| Compound | Theory | Sc height above the topmost atoms of the clean surface [Å] | Distance of Sc from the ideal lattice position [Å] | Nearest Sc–Si separation [Å] | Nearest Sc–Mo separation [Å] | Bader effective charge of Sc [e] | Largest host-lattice atomic displacement u_max [Å] |
|---|---|---|---|---|---|---|---|
| Sc substituting for one Si atom at a depth of 4.5 Å in Mo/Si-terminated tetragonal MoSi2(110) | rev-vdW-DF2 | -4.49 | 0.09 | 2.66 | 2.68 | 1.28 | 0.15 |